{"compound": "cubic Y2O3", "system": "F substitutional on O, defect charge of -1", "method": "r2SCAN meta-GGA", "Bader charge of one O atom 3.2 Å from the defect center [e]": -1.48, "⟨q_Bader⟩ over 2 O atoms at 3.3 Å from the defect centre [e]": -1.48, "Bader charge on a single Y atom at 3.3 Å from the defect centre, the lower of 2 distinct values there [e]": 1.38, "Bader charge of one Y atom 3.3 Å from the defect center (higher value of the 2 types at that distance) [e]": 2.23, "Bader charge of one O atom 3.8 Å from the defect center [e]": -1.45, "Bader charge of one O atom 4.0 Å from the defect center [e]": -1.48}
{"compound": "MgO", "space_group": "Fm-3m", "system": "Al substitutional on Mg, charge +1, atom: O with 1 Al at 1.97 Å and 5 Mg at 2.11 to 2.26 Å, 2.0 Å from the defect", "method": "r2SCAN meta-GGA", "QTAIM atomic charge of O in the ground state [e]": -1.68, "defect-induced change in the Bader charge on oxygen [e]": -0.01}
{"compound": "amorphous SiO2 capacitor with TiN(001) electrodes and 1.7 excess O atoms per nm²", "system": "added O atom (bonded to 1 Si at 1.71 Å and 1 Ti at 1.78 Å with an angle of 110°; 2.0 Å into the amorphous SiO2 from the electrode's outer plane) at interstitial O (2.0 Å into the amorphous SiO2 from the electrode's outer plane) in a stack", "method": "r2SCAN meta-GGA", "remark": "one small model of the interface", "topological (Bader) charge of O in the ground state [e]": -1.28, "electron gain on the core-hole atom in bands within about 1 eV of the Fermi level": -0.01}
{"compound": "α-cristobalite SiO2 (101) with silanol number αOH = 4.9 nm⁻² (single silanols)", "system": "O atom (in C3H8AlO2; bonded to C and Al; accepting an H bond from O) of the adsorbed product of the step O-AlMe(OiPr)* + H2O → O-Al(OH)(OiPr)* + CH4 (earlier: AlMe2(OiPr) monomer binds at O-H and loses Me as CH4), adsorbed at an areal density of 0.61/nm²", "method": "r2SCAN on r2SCAN+rVV10 geometries", "remark": "the product may have lower forms", "Q_Bader of O (ground state) [e]": -1.37, "atoms-in-molecules (AIM) charge on O with the core vacancy present and its charge counted [e]": -0.77, "Bader electrons gained by the adsorbate upon core-hole creation (overestimates the charge transfer)": 0.13}
{"compound": "bixbyite In2O3", "system": "Li substitutional on In, In site (6 × O, 2.13–2.23 Å), q = 0", "method": "r2SCAN meta-GGA", "q_Bader(O) at 2.1 Å from the defect centre (mean of 2 atoms, lower-valued of 2 distinct sets there) [e]": -1.29, "2-atom average QTAIM charge for the higher-valued of 2 kinds of O site 2.1 Å from the defect centre [e]": -0.74, "⟨q_Bader⟩ over 2 O atoms at 2.2 Å from the defect centre [e]": -1.28, "⟨q_Bader⟩ over 4 In atoms at 3.2 Å from the defect centre [e]": 1.93, "⟨q_Bader⟩ over 2 In atoms at 3.4 Å from the defect centre [e]": 1.88, "⟨q_Bader⟩ over 2 O atoms at 3.7 Å from the defect centre [e]": -1.28}
{"compound": "hydroxylated alpha-phase Al2O3 (0001) with 15.3 × 10¹⁴ bridging OH groups per cm²", "system": "surface O atom (bonded to H and 2 Al, and to B of the adsorbate; donating 2 H bonds to O; 0.2 Å above the adsorbate-free surface's top heavy atom) beside intact adsorbed BF3, adsorbed at an areal density of 0.73/nm²", "method": "r2SCAN on r2SCAN+rVV10 geometries", "Q_Bader of O (ground state) [e]": -1.55, "atoms-in-molecules (AIM) charge on O with the core vacancy present and its charge counted [e]": -0.95}
{"compound": "bare monoclinic HfO2(001)", "system": "surface O atom (bonded to 4 Hf; 2.6 Å below the surface's top heavy atom; one of 4 alike)", "method": "r2SCAN on r2SCAN+rVV10 geometries", "remark": "the surface is metastable, as it has a lower form", "Q_Bader of O (ground state) [e]": -1.33, "atoms-in-molecules (AIM) charge on O with the core vacancy present and its charge counted [e]": -0.81}
{"compound": "o-Hf0.5Zr0.5O2 layer with TiN(111) contacts on both sides and a surplus of 5.6 O atoms per nm²", "system": "O atom (bonded to 3 Ti at 2.05 to 2.36 Å and 1 Hf at 2.08 Å; 2.1 Å from the defect's centre; 1.3 Å outside the electrode's outer plane that the polarization points towards) at interstitial H (2.5 Å into the orthorhombic Hf0.5Zr0.5O2 from the electrode's outer plane that the polarization points towards) in a stack", "method": "r2SCAN meta-GGA", "remark": "one small model of the interface; the oxide has a head-to-head domain wall", "topological (Bader) charge of O in the ground state [e]": -1.39}